{"compound": "R8 Ge", "system": "ε_biax = +3% in the (0001) plane, all other strains zero", "method": "PET-OMAD-S (machine-learned potential)", "energy relative to the unstrained structure [meV per atom]": 15.63, "direction-averaged in-plane stress σip (positive for tension) [GPa]": 3.815}
{"compound": "RbTlBi2O4", "space_group": "C2", "system": "uniaxial [100] strain of -2%", "method": "DFT (PBE)", "energy relative to the unstrained structure [meV per atom]": 0.771, "applied uniaxial stress (σ > 0 for tension) [GPa]": -0.532}
{"compound": "CoNi3Si8", "space_group": "Cmmm", "system": "+1% biaxial strain in the (001) plane", "method": "MACE-MPA-0 (machine-learned potential)", "energy relative to the unstrained structure [meV per atom]": 2.122, "direction-averaged in-plane stress σip (positive for tension) [GPa]": 2.482}
{"compound": "Na2CrFeF6", "space_group": "C2/m", "system": "-1% (001) biaxial strain", "method": "CHGNet 0.3.0 (machine-learned potential)", "energy relative to the unstrained structure [meV per atom]": 0.576, "direction-averaged in-plane stress σip (positive for tension) [GPa]": -0.801}
{"compound": "β-Ag2Te", "system": "ε_biax = +1.5% in the (001) plane, all other strains zero", "method": "SevenNet-l3i5 (machine-learned potential)", "energy relative to the unstrained structure [meV per atom]": 3.843, "direction-averaged in-plane stress σip (positive for tension) [GPa]": 1.659}
{"compound": "Na2BaMgP2O8", "space_group": "P-3", "system": "-1.5% (0001) biaxial strain", "method": "DFT (PBE)", "energy relative to the unstrained structure [meV per atom]": 3.769, "direction-averaged in-plane stress σip (positive for tension) [GPa]": -3.011}
{"compound": "Ag2Se", "space_group": "P212121", "system": "-0.75% biaxial strain in the (001) plane", "method": "DFT (r2SCAN)", "energy relative to the unstrained structure [meV per atom]": 0.354, "direction-averaged in-plane stress σip (positive for tension) [GPa]": -0.383}
{"compound": "SiSn", "space_group": "Pmma", "system": "-0.8% (001) biaxial strain", "method": "PET-MAD-S 1.6 (machine-learned potential)", "energy relative to the unstrained structure [meV per atom]": 1.050, "direction-averaged in-plane stress σip (positive for tension) [GPa]": -0.786}
{"compound": "In3Ga3Al2As8", "space_group": "P3m1", "system": "+2.4% biaxial strain in the (0001) plane", "method": "PET-OMat-S (machine-learned potential)", "energy relative to the unstrained structure [meV per atom]": 10.99, "direction-averaged in-plane stress σip (positive for tension) [GPa]": 2.723}
{"compound": "LiSr2Ge3", "space_group": "Pnnm", "system": "uniaxial [010] strain of -2%", "method": "MACE-MPA-0 (machine-learned potential)", "energy relative to the unstrained structure [meV per atom]": 2.169, "applied uniaxial stress (σ > 0 for tension) [GPa]": -1.384}
{"compound": "ScGaGeSiO7", "space_group": "P1", "system": "ε_biax = -3% in the (001) plane, all other strains zero", "method": "MACE-MPA-0 (machine-learned potential)", "energy relative to the unstrained structure [meV per atom]": 21.98, "direction-averaged in-plane stress σip (positive for tension) [GPa]": -10.63}
{"compound": "HfSSe", "space_group": "P3m1", "system": "uniaxial [0001] strain of +4.5%", "method": "DFT-LDA", "energy relative to the unstrained structure [meV per atom]": 4.176, "applied uniaxial stress (σ > 0 for tension) [GPa]": 1.364}
{"compound": "SiGe", "space_group": "Imm2", "system": "-0.5% biaxial strain in the (001) plane", "method": "DFT (PBE)", "energy relative to the unstrained structure [meV per atom]": 0.529, "direction-averaged in-plane stress σip (positive for tension) [GPa]": -0.716}
{"compound": "rhombohedral AlF3", "system": "ε_biax = +3% in the (0001) plane, all other strains zero", "method": "PET-OMat-S (machine-learned potential)", "remark": "doubtful", "energy relative to the unstrained structure [meV per atom]": 3.073, "direction-averaged in-plane stress σip (positive for tension) [GPa]": 2.690}
{"compound": "CaMg2Bi2", "space_group": "P-3m1", "system": "ε_biax = +1% in the (0001) plane, all other strains zero", "method": "PET-OMAD-S (machine-learned potential)", "energy relative to the unstrained structure [meV per atom]": 1.624, "direction-averaged in-plane stress σip (positive for tension) [GPa]": 0.874}
{"compound": "Sr2HfTiO6", "space_group": "Pmm2", "system": "+3% shear strain between [010] and [100]", "method": "DFT (PBEsol)", "energy relative to the unstrained structure [meV per atom]": 3.418, "shearing stress [GPa]": 2.826}
{"compound": "SnGeO4", "system": "two-dimensional structure, ε = +1.6% along the shortest lattice translation, zero transverse strain", "method": "rigid-ion Morse (force field)", "energy relative to the unstrained structure [meV per atom]": 3.355, "σ2D (uniaxial, tensile positive) [N/m]": 2.388}
{"compound": "paraelectric SbSI", "system": "uniaxial [010] strain of -1.2%", "method": "r²SCAN+D3(BJ)", "energy relative to the unstrained structure [meV per atom]": 0.769, "applied uniaxial stress (σ > 0 for tension) [GPa]": -0.672}
{"compound": "SnSiO4", "space_group": "P2", "system": "+2% biaxial strain in the (001) plane", "method": "DFT (PBE)", "energy relative to the unstrained structure [meV per atom]": 2.154, "direction-averaged in-plane stress σip (positive for tension) [GPa]": 1.082}
{"compound": "ZrSnSe4", "system": "two-dimensional structure, in-plane εxx = εyy = -0.75%", "method": "DFT (PBE)", "energy relative to the unstrained structure [meV per atom]": 1.112, "average in-plane stress (tensile positive) [N/m]": -0.542}
{"compound": "Fe2SSe", "system": "two-dimensional structure, +3% uniaxial strain along the shortest lattice vector", "method": "DFT (PBEsol)", "energy relative to the unstrained structure [meV per atom]": 5.225, "σ2D (uniaxial, tensile positive) [N/m]": 1.894}
{"compound": "In6TeSe2S3", "space_group": "Cm", "system": "uniaxial [100] strain of -1.2%", "method": "DFT-LDA", "remark": "doubtful: it includes the strain energy of another functional's geometry", "energy relative to the unstrained structure [meV per atom]": -1.030}
{"compound": "α-WO3", "space_group": "P4/nmm", "system": "[001], [110] shear strain component = +3%", "method": "DFT (PBE)", "energy relative to the unstrained structure [meV per atom]": 2.289, "shearing stress [GPa]": 1.705}
{"compound": "LaAlTa2S8", "space_group": "Cm", "system": "-2% (001) biaxial strain", "method": "DFT (PBE)", "energy relative to the unstrained structure [meV per atom]": 5.896, "direction-averaged in-plane stress σip (positive for tension) [GPa]": -1.952}